First-principles data

hybrid DFT (HSE06) gives LaZn2 (space group Imma) (r2SCAN structure, axes a < c < b) an average carrier speed at the Fermi level of 4.66 ×10⁵ m/s.
LAK gives LaAuAl3 (space group I4mm) (r2SCAN structure) an average carrier speed at the Fermi level of 8.25 ×10⁵ m/s.
DFT (r2SCAN) gives Heusler InCu<sub>2</sub>Sc (r²SCAN geometry) an average carrier speed at the Fermi level of 6.81 ×10⁵ m/s.
r2SCAN + SOC gives In<sub>5</sub>RhLa (space group P4/mmm) (r²SCAN geometry) an average carrier speed at the Fermi level of 8.31 ×10⁵ m/s.
hybrid DFT (HSE06) gives B2 CuPd (r²SCAN geometry) an average carrier speed at the Fermi level of 11.2 ×10⁵ m/s.
LAK gives Mo<sub>2</sub>TaB<sub>2</sub> (space group P4/mbm) (r²SCAN geometry) an average carrier speed at the Fermi level of 5.43 ×10⁵ m/s.
LAK gives antiperovskite InLa<sub>3</sub>N (r²SCAN geometry) (remark: without dispersion, so weakly bound layers or chains may lie too far apart) an average carrier speed at the Fermi level of 4.85 ×10⁵ m/s.
r2SCAN + SOC predicts that SrHg2In2 (space group I4/mmm) (r2SCAN structure) has an average carrier speed at the Fermi level of 9.12 ×10⁵ m/s.
hybrid DFT (HSE06) predicts that Pt9Cu3B5 (space group P-62m) (r2SCAN structure) has an average carrier speed at the Fermi level of 6.08 ×10⁵ m/s.
hybrid DFT (HSE06) predicts that NiScGe (space group Pnma) (r²SCAN geometry, b < a < c setting) has an average carrier speed at the Fermi level of 5.64 ×10⁵ m/s.
LAK gives Al<sub>2</sub>Ba (space group Fd-3m) (r²SCAN geometry) an average carrier speed at the Fermi level of 7.39 ×10⁵ m/s.
r2SCAN + SOC predicts that Tl<sub>11</sub>Cd<sub>2</sub>Rb<sub>5</sub> (space group Amm2) (r2SCAN-relaxed structure, a < c < b) has an average carrier speed at the Fermi level of 4.09 ×10⁵ m/s.
DFT (PBEsol) predicts that Ni<sub>2</sub>HfSi<sub>2</sub> (space group I4/mmm) (r²SCAN geometry) has an average carrier speed at the Fermi level of 5.69 ×10⁵ m/s.
LAK predicts that LiPd2Tl (space group I4/mmm) (r2SCAN structure) has an average carrier speed at the Fermi level of 10.8 ×10⁵ m/s.
LAK predicts that MoP<sub>2</sub> (space group Cmc2<sub>1</sub>) (r2SCAN-relaxed structure, a < c < b) has an average carrier speed at the Fermi level of 4.30 ×10⁵ m/s.
DFT (PBEsol) predicts that Ni5Al3 (space group Cmmm) (r2SCAN structure, axes c < a < b) has an average carrier speed at the Fermi level of 4.08 ×10⁵ m/s.
DFT (PBEsol) gives Ni<sub>2</sub>CaAs<sub>2</sub> (space group I4/mmm) (r²SCAN geometry) an average carrier speed at the Fermi level of 5.54 ×10⁵ m/s.
DFT (PBEsol) predicts that Zr<sub>3</sub>O (space group R-3c) (r²SCAN geometry) has an average carrier speed at the Fermi level of 2.85 ×10⁵ m/s.
hybrid DFT (HSE06) predicts that Os<sub>4</sub>LaB<sub>4</sub> (space group P4<sub>2</sub>/n) (r²SCAN geometry) has an average carrier speed at the Fermi level of 2.55 ×10⁵ m/s.
DFT (r2SCAN) predicts that Zr5Sb3Se (space group P63/mcm) (r2SCAN structure) has an average carrier speed at the Fermi level of 3.75 ×10⁵ m/s.
DFT (r2SCAN) predicts that AlB2-type TaB2 (space group P6/mmm) (r2SCAN structure) has an average carrier speed at the Fermi level of 10.2 ×10⁵ m/s.
r2SCAN + SOC predicts that PtCaSb (space group Pnma) (r²SCAN geometry, b < a < c setting) has an average carrier speed at the Fermi level of 5.46 ×10⁵ m/s.
hybrid DFT (HSE06) gives Ta<sub>5</sub>B<sub>6</sub> (space group Cmmm) (r2SCAN-relaxed structure, a < c < b) an average carrier speed at the Fermi level of 8.13 ×10⁵ m/s.
r2SCAN + SOC gives InZrCu<sub>2</sub> (space group Fm-3m) (r²SCAN geometry) an average carrier speed at the Fermi level of 7.29 ×10⁵ m/s.
DFT (PBEsol) predicts that rock-salt ScAs (r²SCAN geometry) has an average carrier speed at the Fermi level of 7.21 ×10⁵ m/s.
DFT (PBEsol) gives ZrNi2 (space group Fd-3m) (r2SCAN structure) (remark: the lattice has imaginary phonons at 295 K in one or more functionals) an average carrier speed at the Fermi level of 2.65 ×10⁵ m/s.
LAK gives body-centered cubic Ta (r²SCAN geometry) an average carrier speed at the Fermi level of 6.84 ×10⁵ m/s.
r2SCAN + SOC predicts that Au<sub>2</sub>Sc (space group I4/mmm) (r²SCAN geometry) has an average carrier speed at the Fermi level of 6.83 ×10⁵ m/s.
r2SCAN + SOC predicts that BaIrGe3 (space group I4mm) (r2SCAN structure) has an average carrier speed at the Fermi level of 6.09 ×10⁵ m/s.
r2SCAN + SOC predicts that Rh<sub>5</sub>Zr<sub>3</sub> (space group Cmcm) (r2SCAN-relaxed structure, b < c < a) has an average carrier speed at the Fermi level of 3.83 ×10⁵ m/s.
r2SCAN + SOC predicts that PdNiTe (space group Pnma) (r2SCAN-relaxed structure, b < c < a) has an average carrier speed at the Fermi level of 4.35 ×10⁵ m/s.
DFT (PBEsol) gives ZrTe<sub>3</sub> (space group P2<sub>1</sub>/m) (r²SCAN geometry, b < a < c setting) (remark: without dispersion, so weakly bound layers or chains may lie too far apart) an average carrier speed at the Fermi level of 5.81 ×10⁵ m/s.